Calculated properties

r2SCAN+rVV10 gives the reaction O(surface) + Cl2(g) → 2 Cl(surface) + 1/2 O2(g) on initially bare anatase TiO2(101), after replacing 0.9 O per nm² by 2 Cl each (1.16 nm² cell) (remark: not checked against measurements) an avg. reaction energy, zero to current coverage of -0.46 eV.
transition-state theory on optB88-vdW//r2SCAN+rVV10 gives the reaction OctSH → C8H17S* + H* (by C-H scission; OctSH = 1-octanethiol) on pristine W(110) (1.48 nm² supercell, gas pressure 10 Pa) (remark: r2SCAN+rVV10 missed its lab check on sticking probabilities; crowded by its periodic images; with estimated vibrations) a log10 of the site-normalized net reaction rate in s⁻¹ at 150 °C, with competing channels neglected of 2.4, a log10 of the site-normalized net reaction rate in s⁻¹ at 250 °C, with competing channels neglected of 4.0, a log10 of the site-normalized net reaction rate in s⁻¹ at 350 °C, with competing channels neglected of 4.2 and a log10 of the site-normalized net reaction rate in s⁻¹ at 450 °C, with competing channels neglected of 4.2.
PBE0-D3(BJ) on r2SCAN+rVV10 geometries gives one H2 molecule in amorphous Si₄₄O₆₆ cell representing SiOₓ at x = 1.5 (at one supercell's bottleneck, ringed by 8 Si and 6 O atoms and centred 2.05 Å from the nearest atom of the empty host, with a closest H–O contact of 2.05 Å) (remark: not checked against measurements; the glass is a bond-switching model) a permeation energy barrier ΔE_perm (top of the easiest pathway through the glass, with the free gas as zero) of 0.43 eV and an overall diffusion barrier along the optimal minimum-energy path (MEP) through the glass, referenced to the lowest-energy site of 0.58 eV.
r2SCAN+rVV10//rev-vdW-DF2 predicts that the reaction MoO2Cl2* + Si* → MoO2Cl* + SiCl* on Mo(110) precovered with 16.9 Si per nm² (1.12 nm² cell) (remark: the same calculation in rev-vdW-DF2 missed its lab check on clean surfaces' barriers; the surface itself rearranges; the layer rearranges into a higher form than its reference, and a lower one may exist; a ligand has nearly left the adsorbed molecule) has an activation barrier with respect to the separately adsorbed reactants of 0.78 eV.
r2SCAN+rVV10//rev-vdW-DF2 gives the surface dissociation step CH₂C* + * → CHC* + H* on Al/Rh-terminated RhAl(110) (remark: the same calculation in rev-vdW-DF2 missed its lab check) an energy barrier for the surface reaction from the adsorbed initial state of 0.86 eV.
r2SCAN predicts that an O atom (bonded to 3 Ga at 1.84 to 1.88 Å) in amorphous Ga-Zn oxide (Ga:Zn = 2:1) (defect-free, quenched sample 2) (remark: such values missed their lab check; a learned potential made the glass) has a ¹⁷O QCC (C_Q) of 5.77 MHz and an EFG asymmetry parameter η of 0.27.
RPBE//r2SCAN+rVV10 gives the reaction N-H* + AlEt3 → N-AlEt2* + C2H6 (first ligand exchange) on β-Si₃N₄ (0001) surface with NH₂ and NH densities of 6.0 and 6.0 nm⁻², respectively (1.50 nm² supercell) (remark: r2SCAN+rVV10 missed its lab check on barriers) an activation energy with respect to the adsorbed reactant of 1.20 eV, a transition-state energy relative to the separated reactants of 0.95 eV and a reverse barrier from the adsorbed products of 1.46 eV.
PBEsol gives held-flat layered hexagonal GaN with 6.25% O substituting on the anion sublattice and 2.08% charge-compensating vacancies on the cation sublattice (Ga₄₇N₄₅O₃ periodic cell, no epitaxial constraint, relaxed lattice) (remark: not checked against measurements) a relative energy (wurtzite phase = 0) of 429.2 meV per formula unit.
ωB97X-D3(BJ) gives gaseous FeBr2(CO)⁺ (sextet, cation of: dibromo(carbonyl)iron) a net atomic charge of iron in the Hirshfeld scheme of 0.56 e, a Hirshfeld charge per Br atom of 0.07 e, a q_Hirshfeld(CO) of 0.29 e, a Hirshfeld spin population ρ_spin(Fe) of 3.95, a Hirshfeld spin density on each bromine atom of 0.49 and a Hirshfeld ρ_s(CO ligand) of 0.07.
scalar-relativistic CCSD(T) predicts that the S–Mo pair (neutral atoms, isolated) (lowest state found, E(AB) − E(A) − E(B)) (remark: not checked against measurements; less sure, as one determinant describes the pair poorly) has an interatomic potential energy U(r) at r = 1.8 Å of -1.729 eV.
r2SCAN+rVV10 gives an I atom (bonded to 2 Ni of the surface; one of 2 alike) of intact adsorbed SiH2I2 on bare NiAl(110) (coverage 1.08 per nm²) (remark: partly dissociated, with a bond stretched by over 18%) a distance from I to the nearest surface Ni atom of 2.64 Å, a length of the longest bond from iodine to surface nickel of 2.73 Å and a height z (z = 0 at the top heavy atom of the adsorbate-free surface) of 2.2 Å.
RPBE on r2SCAN geometries gives vacancy-assisted aluminum migration in niobium nitride (space group P6̄m2) (substitutional on the Nb site, paired with a Nb vacancy, chemical potentials limited by the elemental phases or spontaneous vacancy formation, competing compounds neglected) (remark: the same calculation in r2SCAN missed its lab check; diffusion in real samples may be far faster) an activation energy of diffusion with equilibrium vacancies, Nb-rich of 5.13 eV and an activation energy of diffusion with equilibrium vacancies, N-rich of 3.22 eV.
LAK + Landauer transport predicts that Ni at the (10-11)[1-210] symmetric tilt grain boundary in hcp Ru (substituting for Ru, 1.52 solute atoms per nm²) (remark: the same calculation in r2SCAN missed its lab check on pure metals' clean boundaries; may not be converged) has an added area-specific resistance vs. the undoped boundary of 0.065 fΩ m², a specific resistance (resistance × area) of 0.353 fΩ m², a mean reflection coefficient for electrons of 36.5 % and a specific Landauer conductance (per unit area) of 1.034 ×10¹⁵ S/m².
r2SCAN+rVV10 predicts that Sb_3 on clean tetragonal W₂N(001) (β-Mo₂N structure) (unreacted with the surface) (remark: this method missed its lab check; the slab's magnetism may be an artefact; the surface is metastable, as it has a lower form) has an energy of the heaped or upright form less the flat-lying form of 3.27 eV.
PBEsol gives Hf₀.₅Zr₀.₅O₂ (polar orthorhombic Pca2₁) doped with In on 12.5% of the cation sublattice and charge-balanced by vacancies on 3.12% of O sites (fully relaxed, one Hf₁₄Zr₁₄In₄O₆₂ SQS, uniform switching through the tetragonal P4_2/nmc structure) (remark: the same calculation in r2SCAN+rVV10 missed its lab check; the tetragonal structure is distorted; real films switch at far lower fields) an intrinsic coercive field for forward switching, from the steepest slope of the energy path of 6.5 MV/cm and a homogeneous-switching coercive field from the path's steepest slope, backward of 5.7 MV/cm.
ωB97X-D3(BJ) predicts that the transition state of the gas-phase abstraction Ru(cymene)(chd) + OH → Ru(cyclo[C(C(CH3)2)CHCHC(CH3)CHCH])(chd) + H2O (doublet path; chd: 1,3-cyclohexadiene, cymene: p-cymene) has an imaginary frequency magnitude of 1568 cm^-1, an internuclear distance R(Ru–O) of the additional bond between the two reactant fragments of 2.14 Å, a MBO of the extra Ru–O bond between the two reactants of 0.45, a Hirshfeld partial charge summed over the first reactant's atoms of 0.15 e and a sum of atomic spin populations over the first reactant of 0.94.
HSE06 predicts that Br adatom on free-standing monolayer 2H-WS₂ (remark: a charge is only barely stable; such values missed their lab check) has a (+/0) thermodynamic transition level above the valence band edge of 0.06 eV, a (+/0) thermodynamic transition level below the conduction band edge of 2.30 eV and a (+1/0) charge transition level relative to the vacuum level of -6.05 eV.
ωB97X-D3(BJ) gives gaseous SnH3(NH2)⁻ (doublet, anion of: amidotrihydridotin) (remark: the ion is at best metastable) a net atomic charge of tin in the Hirshfeld scheme of -0.09 e, a lowest partial atomic charge (Hirshfeld) on a lone hydrogen attached to the central tin of -0.20 e, a most positive charge from Hirshfeld population analysis for a terminal hydrogen attached to the tin centre of -0.16 e, a Hirshfeld partial charge on the amido ligand of -0.38 e, a Hirshfeld spin population ρ_spin(Sn) of 0.54 and a min. Hirshfeld spin pop. per terminal H on central Sn of 0.01.
ωB97M-V/SMD//B3LYP-D4 gives the cleavage of the Si–N bond of the silicon nitride cluster model Si(NHSiH₃)₃-NH₂ by H₂SO₄ in aqueous solution (reactants plus 3 explicit H2O, preformed etchant complex conc. 1 M, associative mechanism) (remark: this method missed its lab check) a ΔE_elec of the product complex vs. separated reactants of -155.4 kJ/mol.
rev-vdW-DF2 gives the reaction CuCl* → Cu* + Cl* on Al-terminated θ-CuAl2(001) precovered with 6.8 CH3 per nm² (supercell area of 1.46 nm²) (remark: this method puts whole depositions too far uphill; the surface itself rearranges; the layer rearranges into a higher form than its reference, and a lower one may exist; an adsorbed state may be short-lived; an adsorbed atom has sunk below the surface) a reaction energy relative to isolated adsorbed species, without coadsorbate interactions of -0.44 eV.
HSE06 predicts that the Ti_Si-Vac_C complex in 4H-silicon carbide (4H polytype, charge -1, spin 1/2, on the hexagonal site of C and the quasi-cubic site of Si, about Cs symmetry, nucleus: C with 4 Si at 1.86 to 1.89 Å, 3.61 Å from the atom with the most spin, mean of 2 alike) has a ¹³C hyperfine tensor eigenvalue with the smallest absolute value of 4.10 MHz, a ¹³C hyperfine tensor eigenvalue with the second-largest absolute value of 4.43 MHz, a largest-magnitude principal value of the ¹³C hyperfine tensor of 9.49 MHz and a core spin-polarisation contribution to the ¹³C Fermi contact term of -1.39 MHz.
RPBE predicts that the coincidence interface of Ir(111) with N-terminated TiN(111) (16:13 coincidence cell, rotation angle 13.9°, TiN strained by 0.8% and 0.8%) (remark: not checked against measurements; an idealized interface) has a cleavage work within the iridium, leaving the interfacial iridium layer attached of 3.91 J m⁻².
r2SCAN+rVV10 predicts that the band of the antisymmetric C-H stretch of CH3 bonded to N (the higher in wavenumber of 2 such; 3 modes per cell) at the reacting site after the step N-H* + Hf(NMe2)4 → N-Hf(NMe2)3* + HNMe2 on AlN(101̄0) slab with a single H adsorbed on every top-layer N and a single NH₂ on every top-layer Al (0.9 nm² surface cell) (remark: noisy force constants; the product may have lower forms) has a harmonic wave number of the lowest-energy mode in the band of 3014 cm^-1, a max. harmonic freq. in the band of 3055 cm^-1, an ω_harm for an E-field along the surface normal of 3019 cm^-1 and a harmonic vibrational wavenumber for polarisation in the surface plane of 3038 cm^-1.
r2SCAN ΔSCF on r2SCAN+rVV10 geometries predicts that a surface Zn atom (bonded to 3 O, and to N of the adsorbate; 1.5 Å below the adsorbate-free surface's top heavy atom) beside intact adsorbed SiH3(NMe2) on clean a-InGaZnO₄ slab (surface coverage 0.86 nm⁻²) (remark: its lab check passed, but had no case like this; one small patch, and a learned potential made the glass; its calibration, in a metal, may not carry over; at best metastable, as a reacted form is lower) has an E_B(Zn 2p3/2) (adsorbate-free surface E_vac = 0, calibrated to one experimental line) of 1027.32 eV.
transition-state theory on HSE06-D3(BJ)//r2SCAN+rVV10 gives the reaction SiHCl3 → SiHCl2* + Cl* on bare Ge(100), with buckled dimers (p(2×2)) (1.28 nm² cell, gas at 10 Pa) (remark: r2SCAN+rVV10 missed its lab check on sticking probabilities; a lower path may exist) an activation energy for reaction out of the adsorbed state from the Arrhenius equation at 250 °C of 0.49 eV, a base-10 logarithm of the unimolecular rate constant from the adsorbed state in s⁻¹ at 250 °C of 7.4, a log10 of the reverse rate constant in s⁻¹ at 250 °C of -3.9 and a log10 of the forward rate per site in s⁻¹ at 250 °C, ignoring the reverse reaction of 1.3.
CCSD(T)//ωB97X-D3(BJ) gives the gas-phase dissociative electron attachment e⁻ + Bi(NMe2) → Bi + NMe2⁻ (remark: not checked against measurements; a ground state's spin is unsure) a thermochemical threshold at 0 K of 0.95 eV.
rev-vdW-DF2//r2SCAN+rVV10 predicts that Cr(CO)6 adsorbed on hydroxylated monoclinic ZrO2(-111), with 4.5 bridging OH per nm² (coverage 0.75 per nm², intact) (remark: not checked against measurements) has an adsorption energy, negative when adsorption is favourable of -0.52 eV.
r2SCAN+rVV10 predicts that the 180° domain wall on (11-20) in wurtzite Al0.250Ga0.750N (the armchair inversion boundary, one random arrangement of 240 sites) has an a-axis lattice parameter (single domain) of 3.157 Å and a unit-cell edge c of a single domain of 5.130 Å.
HSE06 predicts that Cu-for-Mo substitution in a freestanding 2H-phase MoS₂ monolayer (remark: such sites, shapes and spins missed their lab check) has a nearest-neighbor Cu–S distance in charge state -1 of 2.30 Å, a net Bader charge of Cu in the -1 charge state of 0.67 e, a nearest-neighbor Cu–S distance in charge state -2 of 2.30 Å and a net Bader charge of Cu in the -2 charge state of 0.69 e.
ωB97M-V/SMD//B3LYP-D4 with 12 explicit outer waters predicts that the aqueous equilibrium [MnF3(H2O)3]⁻ + F⁻ ⇌ [MnF4(H2O)2]²⁻ + H2O (remark: this method missed its lab check; the method's mean absolute error on like measurements is 1.8 log units) has a log10 of the complex formation constant at 25 °C of -0.5 and a standard Gibbs free energy of reaction at 25 °C of 2.6 kJ/mol.
ωB97M-V//ωB97X-D3(BJ) gives the gas-phase ion-pair formation e⁻ + BCl2(OtBu) → BCl2⁻ + OtBu⁺ (rearranged) + e⁻ (remark: not checked against measurements) a thermochemical threshold at 0 K of 10.29 eV.
rev-vdW-DF2 gives CNH2 adsorbed on Si-terminated tetragonal WSi2(112) a total net Bader charge summed over the adsorbate atoms of -1.42 e, a work function change upon adsorption at one adsorbate per 1.24 nm² of -0.35 eV and a highest harmonic vibrational frequency of the adsorbate of 3498 cm^-1.